Relaxed structures from a DFT study of Be on Ga's site at the threading edge (a-type) dislocation in GaN (P63mc)

They can include metastable forms and reference structures, such as a clean host or a free molecule. Learned potentials proposed many of the starting structures, and made any amorphous part.

The defect in the perfect supercell (BeGa335N336, net moment 1 μB), relaxed in r2SCAN:
672
Lattice="17.5099 -19.2996 0 20.6935 19.2996 0 0 0 10.3674" pbc="T T T"
N 15.916 -14.703 1.942
N 19.102 -14.703 1.942
N 22.282 -14.706 1.949
N 11.143 -11.948 1.948
N 14.326 -11.949 1.947
N 17.509 -11.949 1.949
N 20.692 -11.949 1.947
N 23.875 -11.949 1.948
N 9.55 -9.19 1.948
N 12.734 -9.192 1.948
N 15.918 -9.192 1.948
N 19.1 -9.192 1.948
N 22.283 -9.192 1.948
N 25.467 -9.191 1.948
N 7.958 -6.432 1.948
N 11.142 -6.434 1.948
N 14.326 -6.434 1.948
N 17.509 -6.435 1.948
N 20.692 -6.434 1.948
N 23.876 -6.434 1.948
N 27.06 -6.433 1.948
N 30.244 -6.432 1.948
N 6.365 -3.675 1.948
N 9.549 -3.676 1.948
N 12.733 -3.677 1.948
N 15.917 -3.677 1.948
N 19.101 -3.677 1.948
N 22.284 -3.677 1.948
N 25.468 -3.676 1.948
N 28.653 -3.676 1.948
N 31.837 -3.675 1.948
N 1.592 -0.92 1.942
N 4.773 -0.918 1.949
N 7.957 -0.919 1.948
N 11.141 -0.919 1.948
N 14.325 -0.919 1.948
N 17.509 -0.919 1.948
N 20.693 -0.919 1.948
N 23.877 -0.919 1.948
N 27.061 -0.919 1.948
N 30.245 -0.918 1.948
N 33.429 -0.918 1.949
N 36.61 -0.92 1.943
N 3.184 1.838 1.942
N 6.365 1.839 1.947
N 9.548 1.838 1.948
N 12.732 1.838 1.948
N 15.917 1.838 1.948
N 19.101 1.838 1.948
N 22.285 1.838 1.948
N 25.469 1.838 1.948
N 28.654 1.838 1.948
N 31.837 1.839 1.947
N 35.017 1.838 1.942
N 7.957 4.595 1.948
N 11.141 4.595 1.948
N 14.325 4.595 1.948
N 17.509 4.595 1.948
N 20.693 4.595 1.948
N 23.877 4.595 1.948
N 27.061 4.595 1.948
N 30.245 4.595 1.948
N 33.43 4.594 1.949
N 9.549 7.352 1.948
N 12.733 7.353 1.948
N 15.917 7.353 1.948
N 19.101 7.353 1.948
N 22.285 7.353 1.948
N 25.468 7.353 1.948
N 28.652 7.353 1.948
N 11.142 10.11 1.948
N 14.326 10.111 1.948
N 17.509 10.111 1.948
N 20.693 10.111 1.948
N 23.876 10.111 1.948
N 27.06 10.111 1.948
N 15.918 12.868 1.948
N 19.101 12.868 1.948
N 22.284 12.868 1.948
N 25.468 12.868 1.948
N 17.51 15.625 1.947
N 20.693 15.627 1.949
N 23.875 15.625 1.947
N 17.509 -17.462 2.157
Ga 14.328 -15.625 2.585
Ga 17.509 -15.579 2.588
Ga 20.69 -15.625 2.585
Ga 12.734 -12.867 2.586
Ga 15.915 -12.865 2.583
Ga 19.103 -12.866 2.583
Ga 22.284 -12.867 2.586
Ga 11.142 -10.11 2.586
Ga 14.326 -10.111 2.586
Ga 17.509 -10.111 2.586
Ga 20.692 -10.111 2.586
Ga 23.876 -10.11 2.587
Ga 27.06 -10.109 2.587
Ga 9.55 -7.352 2.587
Ga 12.734 -7.353 2.586
Ga 15.917 -7.354 2.587
Ga 19.101 -7.354 2.587
Ga 22.284 -7.354 2.586
Ga 25.468 -7.353 2.587
Ga 28.652 -7.352 2.587
Ga 4.773 -4.594 2.586
Ga 7.957 -4.594 2.587
Ga 11.141 -4.595 2.587
Ga 14.325 -4.596 2.587
Ga 17.509 -4.596 2.587
Ga 20.693 -4.596 2.587
Ga 23.876 -4.596 2.587
Ga 27.061 -4.595 2.587
Ga 30.245 -4.594 2.587
Ga 3.183 -1.84 2.583
Ga 6.365 -1.837 2.587
Ga 9.549 -1.838 2.587
Ga 12.733 -1.838 2.587
Ga 15.917 -1.839 2.587
Ga 19.101 -1.839 2.587
Ga 22.285 -1.839 2.587
Ga 25.469 -1.838 2.587
Ga 28.653 -1.837 2.587
Ga 31.837 -1.837 2.587
Ga 35.019 -1.84 2.583
Ga 1.629 0.897 2.588
Ga 4.776 0.921 2.583
Ga 7.956 0.92 2.586
Ga 11.14 0.919 2.586
Ga 14.324 0.919 2.587
Ga 17.509 0.919 2.587
Ga 20.693 0.919 2.587
Ga 23.877 0.919 2.587
Ga 27.061 0.919 2.586
Ga 30.245 0.92 2.586
Ga 33.425 0.921 2.583
Ga 36.572 0.897 2.588
Ga 6.365 3.676 2.586
Ga 9.549 3.676 2.587
Ga 12.733 3.676 2.587
Ga 15.917 3.676 2.587
Ga 19.101 3.676 2.587
Ga 22.285 3.676 2.587
Ga 25.469 3.676 2.587
Ga 28.653 3.676 2.587
Ga 31.837 3.676 2.586
Ga 7.958 6.433 2.587
Ga 11.141 6.433 2.587
Ga 14.325 6.434 2.587
Ga 17.509 6.434 2.587
Ga 20.693 6.434 2.587
Ga 23.877 6.434 2.587
Ga 27.06 6.434 2.587
Ga 30.244 6.433 2.586
Ga 12.734 9.191 2.587
Ga 15.918 9.191 2.587
Ga 19.101 9.191 2.587
Ga 22.285 9.191 2.587
Ga 25.468 9.191 2.587
Ga 28.652 9.191 2.587
Ga 14.326 11.949 2.586
Ga 17.51 11.949 2.587
Ga 20.693 11.949 2.587
Ga 23.876 11.949 2.587
Ga 27.059 11.949 2.586
Ga 15.919 14.706 2.586
Ga 19.102 14.706 2.586
Ga 22.284 14.706 2.586
Ga 20.693 17.465 2.585
N 14.327 -15.624 4.54
N 17.509 -15.618 4.544
N 20.691 -15.624 4.54
N 12.734 -12.867 4.54
N 15.917 -12.869 4.538
N 19.101 -12.869 4.538
N 22.284 -12.867 4.54
N 11.142 -10.11 4.54
N 14.326 -10.111 4.54
N 17.509 -10.112 4.54
N 20.692 -10.111 4.54
N 23.876 -10.11 4.54
N 27.06 -10.109 4.54
N 9.55 -7.352 4.54
N 12.734 -7.353 4.54
N 15.917 -7.354 4.54
N 19.101 -7.354 4.54
N 22.284 -7.354 4.54
N 25.468 -7.352 4.54
N 28.652 -7.352 4.54
N 4.773 -4.594 4.54
N 7.957 -4.594 4.54
N 11.141 -4.595 4.54
N 14.325 -4.596 4.54
N 17.509 -4.596 4.54
N 20.693 -4.596 4.54
N 23.876 -4.596 4.54
N 27.061 -4.595 4.54
N 30.245 -4.594 4.54
N 3.181 -1.837 4.539
N 6.365 -1.837 4.54
N 9.549 -1.838 4.54
N 12.733 -1.838 4.54
N 15.917 -1.839 4.54
N 19.101 -1.839 4.54
N 22.285 -1.838 4.54
N 25.469 -1.838 4.54
N 28.653 -1.837 4.54
N 31.837 -1.837 4.54
N 35.021 -1.837 4.539
N 1.596 0.916 4.544
N 4.773 0.92 4.539
N 7.956 0.919 4.54
N 11.14 0.919 4.54
N 14.325 0.919 4.54
N 17.509 0.919 4.54
N 20.693 0.919 4.54
N 23.877 0.919 4.54
N 27.061 0.919 4.54
N 30.245 0.92 4.54
N 33.429 0.921 4.539
N 36.606 0.916 4.545
N 6.366 3.676 4.54
N 9.549 3.676 4.54
N 12.733 3.676 4.54
N 15.917 3.676 4.54
N 19.101 3.676 4.54
N 22.285 3.676 4.54
N 25.469 3.676 4.54
N 28.653 3.676 4.54
N 31.836 3.676 4.54
N 7.958 6.433 4.54
N 11.142 6.433 4.54
N 14.325 6.434 4.54
N 17.509 6.434 4.54
N 20.693 6.434 4.54
N 23.877 6.434 4.54
N 27.06 6.434 4.54
N 30.244 6.433 4.54
N 12.734 9.191 4.54
N 15.918 9.191 4.54
N 19.101 9.191 4.54
N 22.285 9.191 4.54
N 25.468 9.191 4.54
N 28.652 9.191 4.54
N 14.326 11.949 4.54
N 17.509 11.949 4.54
N 20.693 11.948 4.54
N 23.876 11.948 4.54
N 27.059 11.949 4.54
N 15.919 14.706 4.54
N 19.101 14.706 4.54
N 22.285 14.706 4.54
N 20.693 17.463 4.541
Ga 17.509 -17.462 5.17
Ga 15.914 -14.703 5.184
Ga 19.105 -14.703 5.184
Ga 22.285 -14.704 5.178
Ga 11.142 -11.947 5.179
Ga 14.326 -11.948 5.179
Ga 17.509 -11.949 5.178
Ga 20.692 -11.949 5.18
Ga 23.876 -11.948 5.179
Ga 9.55 -9.19 5.178
Ga 12.734 -9.191 5.179
Ga 15.917 -9.192 5.179
Ga 19.1 -9.192 5.179
Ga 22.284 -9.192 5.179
Ga 25.468 -9.191 5.179
Ga 7.958 -6.432 5.179
Ga 11.142 -6.434 5.179
Ga 14.325 -6.434 5.179
Ga 17.509 -6.434 5.179
Ga 20.692 -6.434 5.179
Ga 23.876 -6.434 5.179
Ga 27.06 -6.433 5.179
Ga 30.244 -6.432 5.179
Ga 6.365 -3.675 5.179
Ga 9.549 -3.676 5.179
Ga 12.733 -3.677 5.179
Ga 15.917 -3.677 5.179
Ga 19.101 -3.677 5.179
Ga 22.285 -3.677 5.178
Ga 25.468 -3.676 5.179
Ga 28.653 -3.676 5.179
Ga 31.836 -3.675 5.179
Ga 1.591 -0.923 5.184
Ga 4.773 -0.918 5.179
Ga 7.957 -0.919 5.179
Ga 11.141 -0.919 5.179
Ga 14.325 -0.919 5.179
Ga 17.509 -0.919 5.179
Ga 20.693 -0.919 5.178
Ga 23.877 -0.919 5.178
Ga 27.061 -0.919 5.179
Ga 30.245 -0.918 5.179
Ga 33.429 -0.918 5.178
Ga 36.611 -0.923 5.184
Ga 3.186 1.84 5.184
Ga 6.365 1.838 5.18
Ga 9.548 1.838 5.179
Ga 12.732 1.838 5.179
Ga 15.917 1.838 5.179
Ga 19.101 1.838 5.178
Ga 22.285 1.838 5.178
Ga 25.469 1.838 5.179
Ga 28.653 1.838 5.179
Ga 31.837 1.838 5.18
Ga 35.016 1.841 5.184
Ga 7.958 4.595 5.179
Ga 11.141 4.595 5.179
Ga 14.325 4.595 5.179
Ga 17.509 4.595 5.178
Ga 20.693 4.595 5.178
Ga 23.877 4.595 5.178
Ga 27.061 4.595 5.178
Ga 30.244 4.595 5.179
Ga 33.427 4.596 5.178
Ga 9.55 7.352 5.179
Ga 12.733 7.353 5.179
Ga 15.917 7.353 5.179
Ga 19.101 7.353 5.179
Ga 22.285 7.353 5.179
Ga 25.468 7.353 5.178
Ga 28.652 7.353 5.179
Ga 11.142 10.11 5.179
Ga 14.326 10.111 5.179
Ga 17.509 10.11 5.179
Ga 20.693 10.11 5.179
Ga 23.876 10.11 5.179
Ga 27.06 10.11 5.179
Ga 15.918 12.868 5.179
Ga 19.101 12.867 5.179
Ga 22.285 12.867 5.179
Ga 25.468 12.868 5.179
Ga 17.51 15.625 5.18
Ga 20.693 15.623 5.178
Ga 23.876 15.625 5.18
N 17.509 -17.462 7.112
N 15.922 -14.71 7.136
N 19.097 -14.71 7.136
N 22.282 -14.706 7.13
N 14.329 -11.952 7.133
N 17.509 -11.951 7.132
N 20.689 -11.952 7.133
N 11.143 -11.948 7.132
N 23.875 -11.949 7.132
N 9.551 -9.19 7.132
N 12.735 -9.192 7.132
N 15.918 -9.193 7.132
N 19.1 -9.193 7.132
N 22.283 -9.193 7.132
N 25.467 -9.191 7.132
N 7.958 -6.432 7.132
N 11.142 -6.434 7.132
N 14.326 -6.435 7.132
N 17.509 -6.435 7.132
N 20.692 -6.435 7.132
N 23.875 -6.434 7.132
N 27.06 -6.433 7.132
N 30.244 -6.432 7.132
N 6.365 -3.674 7.132
N 9.549 -3.676 7.132
N 12.733 -3.677 7.132
N 15.917 -3.677 7.132
N 19.101 -3.677 7.132
N 22.284 -3.677 7.132
N 25.468 -3.676 7.132
N 28.653 -3.675 7.132
N 31.837 -3.674 7.132
N 1.589 -0.913 7.136
N 4.772 -0.917 7.132
N 7.956 -0.918 7.132
N 11.14 -0.919 7.132
N 14.325 -0.919 7.132
N 17.509 -0.92 7.132
N 20.693 -0.919 7.132
N 23.877 -0.919 7.132
N 27.061 -0.919 7.132
N 30.246 -0.918 7.132
N 33.43 -0.917 7.132
N 36.613 -0.913 7.137
N 3.176 1.837 7.136
N 6.361 1.837 7.133
N 9.547 1.838 7.133
N 12.732 1.838 7.132
N 15.916 1.838 7.132
N 19.101 1.838 7.132
N 22.285 1.838 7.132
N 25.47 1.838 7.132
N 28.655 1.838 7.132
N 31.841 1.838 7.133
N 35.026 1.837 7.136
N 7.956 4.595 7.132
N 11.141 4.595 7.132
N 14.325 4.595 7.132
N 17.509 4.595 7.132
N 20.693 4.595 7.132
N 23.877 4.595 7.132
N 27.061 4.595 7.132
N 30.245 4.595 7.132
N 33.429 4.594 7.13
N 9.549 7.352 7.132
N 12.733 7.353 7.132
N 15.917 7.353 7.132
N 19.101 7.353 7.132
N 22.285 7.353 7.132
N 25.469 7.353 7.132
N 28.652 7.353 7.132
N 11.142 10.11 7.132
N 14.326 10.111 7.132
N 17.509 10.111 7.132
N 20.693 10.111 7.132
N 23.876 10.111 7.132
N 27.06 10.111 7.132
N 15.918 12.87 7.133
N 19.101 12.869 7.132
N 22.284 12.869 7.132
N 25.467 12.87 7.133
N 17.511 15.629 7.133
N 20.693 15.626 7.13
N 23.874 15.629 7.133
Ga 14.326 -15.623 7.773
Ga 17.509 -15.635 7.783
Ga 20.692 -15.624 7.773
Ga 12.735 -12.868 7.771
Ga 15.92 -12.872 7.775
Ga 19.098 -12.872 7.775
Ga 22.283 -12.868 7.771
Ga 11.142 -10.11 7.771
Ga 14.327 -10.113 7.771
Ga 17.509 -10.113 7.771
Ga 20.691 -10.113 7.771
Ga 23.875 -10.11 7.771
Ga 27.06 -10.109 7.771
Ga 9.55 -7.352 7.771
Ga 12.734 -7.354 7.771
Ga 15.917 -7.355 7.771
Ga 19.1 -7.355 7.771
Ga 22.284 -7.354 7.771
Ga 25.468 -7.353 7.771
Ga 28.652 -7.351 7.771
Ga 4.772 -4.592 7.771
Ga 7.957 -4.594 7.771
Ga 11.141 -4.596 7.771
Ga 14.325 -4.596 7.771
Ga 17.509 -4.597 7.77
Ga 20.692 -4.596 7.77
Ga 23.876 -4.596 7.771
Ga 27.061 -4.595 7.771
Ga 30.245 -4.594 7.771
Ga 3.18 -1.833 7.776
Ga 6.363 -1.836 7.771
Ga 9.548 -1.838 7.771
Ga 12.732 -1.838 7.771
Ga 15.917 -1.839 7.77
Ga 19.101 -1.839 7.77
Ga 22.285 -1.839 7.77
Ga 25.469 -1.838 7.77
Ga 28.654 -1.837 7.771
Ga 31.839 -1.836 7.771
Ga 35.022 -1.833 7.776
Ga 1.581 0.925 7.783
Ga 4.769 0.919 7.775
Ga 7.954 0.919 7.771
Ga 11.139 0.919 7.771
Ga 14.324 0.919 7.771
Ga 17.509 0.919 7.77
Ga 20.693 0.919 7.77
Ga 23.878 0.919 7.77
Ga 27.062 0.919 7.771
Ga 30.248 0.92 7.771
Ga 33.433 0.919 7.775
Ga 36.621 0.925 7.783
Ga 6.364 3.676 7.771
Ga 9.548 3.676 7.771
Ga 12.733 3.676 7.771
Ga 15.917 3.676 7.771
Ga 19.101 3.676 7.77
Ga 22.285 3.676 7.77
Ga 25.469 3.676 7.77
Ga 28.653 3.676 7.771
Ga 31.837 3.676 7.771
Ga 7.957 6.433 7.771
Ga 11.141 6.433 7.771
Ga 14.325 6.434 7.771
Ga 17.509 6.434 7.771
Ga 20.693 6.434 7.771
Ga 23.877 6.434 7.77
Ga 27.061 6.434 7.771
Ga 30.244 6.433 7.771
Ga 12.734 9.191 7.771
Ga 15.917 9.191 7.771
Ga 19.101 9.191 7.771
Ga 22.285 9.191 7.771
Ga 25.468 9.191 7.771
Ga 28.652 9.191 7.771
Ga 14.327 11.95 7.771
Ga 17.51 11.949 7.771
Ga 20.693 11.949 7.771
Ga 23.876 11.949 7.771
Ga 27.059 11.949 7.771
Ga 15.92 14.708 7.771
Ga 19.102 14.707 7.771
Ga 22.284 14.707 7.771
Ga 20.693 17.462 7.773
N 17.509 -15.757 9.747
N 14.327 -15.624 9.722
N 20.691 -15.624 9.722
N 12.736 -12.87 9.724
N 15.927 -12.897 9.727
N 19.091 -12.897 9.727
N 22.282 -12.87 9.724
N 11.142 -10.111 9.724
N 14.329 -10.12 9.725
N 17.509 -10.12 9.724
N 20.689 -10.121 9.725
N 23.875 -10.111 9.724
N 27.06 -10.109 9.724
N 9.549 -7.352 9.724
N 12.734 -7.356 9.724
N 15.917 -7.357 9.724
N 19.1 -7.357 9.724
N 22.283 -7.357 9.724
N 25.468 -7.353 9.724
N 28.653 -7.351 9.724
N 4.767 -4.586 9.725
N 7.955 -4.593 9.724
N 11.14 -4.596 9.724
N 14.325 -4.597 9.724
N 17.509 -4.597 9.724
N 20.692 -4.597 9.724
N 23.877 -4.597 9.724
N 27.062 -4.595 9.724
N 30.247 -4.592 9.724
N 3.161 -1.814 9.727
N 6.357 -1.833 9.724
N 9.546 -1.837 9.724
N 12.732 -1.838 9.724
N 15.916 -1.839 9.724
N 19.101 -1.839 9.724
N 22.285 -1.839 9.724
N 25.47 -1.838 9.724
N 28.656 -1.836 9.724
N 31.844 -1.833 9.724
N 35.041 -1.814 9.727
N 4.743 0.926 9.727
N 7.946 0.921 9.725
N 11.137 0.919 9.724
N 14.323 0.919 9.724
N 17.509 0.919 9.724
N 20.693 0.919 9.724
N 23.878 0.919 9.724
N 27.065 0.92 9.724
N 30.256 0.921 9.725
N 33.459 0.926 9.727
N 1.475 0.986 9.747
N 36.726 0.986 9.747
N 6.362 3.676 9.724
N 9.548 3.676 9.724
N 12.732 3.676 9.724
N 15.917 3.676 9.724
N 19.101 3.676 9.724
N 22.285 3.676 9.724
N 25.469 3.676 9.724
N 28.654 3.676 9.724
N 31.84 3.677 9.724
N 7.957 6.432 9.724
N 11.141 6.434 9.724
N 14.325 6.434 9.724
N 17.509 6.434 9.724
N 20.693 6.434 9.724
N 23.877 6.434 9.724
N 27.061 6.434 9.724
N 30.245 6.433 9.724
N 12.734 9.192 9.724
N 15.918 9.192 9.724
N 19.101 9.192 9.724
N 22.285 9.192 9.724
N 25.468 9.192 9.724
N 28.651 9.191 9.724
N 20.693 11.95 9.724
N 23.875 11.95 9.724
N 14.328 11.951 9.724
N 17.51 11.95 9.724
N 27.057 11.951 9.724
N 15.925 14.714 9.725
N 19.103 14.709 9.724
N 22.282 14.709 9.724
N 20.693 17.463 9.722
Be 17.509 -17.462 9.966
Ga 15.947 -14.758 10.351
Ga 19.071 -14.759 10.351
Ga 22.278 -14.708 10.363
Ga 14.335 -11.964 10.36
Ga 17.509 -11.962 10.362
Ga 20.683 -11.964 10.36
Ga 11.145 -11.949 10.362
Ga 23.873 -11.95 10.362
Ga 9.551 -9.19 10.362
Ga 12.737 -9.196 10.362
Ga 15.918 -9.196 10.362
Ga 19.099 -9.197 10.362
Ga 22.281 -9.196 10.362
Ga 25.467 -9.191 10.362
Ga 7.957 -6.431 10.362
Ga 11.142 -6.435 10.362
Ga 14.326 -6.436 10.362
Ga 17.509 -6.436 10.362
Ga 20.692 -6.436 10.362
Ga 23.875 -6.436 10.362
Ga 27.06 -6.433 10.362
Ga 30.245 -6.431 10.362
Ga 6.362 -3.672 10.362
Ga 9.548 -3.676 10.362
Ga 12.733 -3.677 10.362
Ga 15.917 -3.677 10.362
Ga 19.101 -3.678 10.362
Ga 22.284 -3.677 10.362
Ga 25.469 -3.677 10.362
Ga 28.654 -3.675 10.362
Ga 31.84 -3.672 10.362
Ga 1.559 -0.866 10.351
Ga 4.762 -0.912 10.362
Ga 7.952 -0.917 10.362
Ga 11.139 -0.919 10.362
Ga 14.324 -0.92 10.362
Ga 17.509 -0.92 10.362
Ga 20.693 -0.92 10.362
Ga 23.877 -0.919 10.362
Ga 27.063 -0.919 10.362
Ga 30.25 -0.917 10.362
Ga 33.439 -0.912 10.362
Ga 36.643 -0.866 10.351
Ga 3.121 1.839 10.351
Ga 6.347 1.838 10.36
Ga 9.543 1.838 10.362
Ga 12.731 1.838 10.362
Ga 15.916 1.838 10.362
Ga 19.101 1.838 10.362
Ga 22.286 1.838 10.362
Ga 25.471 1.838 10.362
Ga 28.659 1.838 10.362
Ga 31.855 1.839 10.36
Ga 35.081 1.84 10.351
Ga 7.955 4.594 10.362
Ga 11.14 4.595 10.362
Ga 14.325 4.595 10.362
Ga 17.509 4.595 10.362
Ga 20.693 4.595 10.362
Ga 23.877 4.595 10.362
Ga 27.062 4.595 10.362
Ga 30.247 4.594 10.362
Ga 33.434 4.592 10.363
Ga 9.549 7.352 10.362
Ga 12.733 7.353 10.362
Ga 15.917 7.353 10.362
Ga 19.101 7.353 10.362
Ga 22.285 7.353 10.362
Ga 25.469 7.353 10.362
Ga 28.653 7.353 10.362
Ga 11.142 10.11 10.362
Ga 14.326 10.112 10.362
Ga 17.509 10.112 10.362
Ga 20.693 10.111 10.362
Ga 23.876 10.112 10.362
Ga 27.059 10.112 10.362
Ga 15.921 12.873 10.362
Ga 19.101 12.871 10.362
Ga 22.284 12.871 10.362
Ga 25.465 12.873 10.362
Ga 17.519 15.641 10.36
Ga 20.693 15.632 10.363
Ga 23.867 15.641 10.361
